sulfurous oxychloride (SOCl$_2$) (P2$_1$/m) was studied in SevenNet-l3i5+D3(BJ) (machine-learned potential), where its softest optical mode frequency at q = 0 (negative if unstable) equals 31.38 cm-1.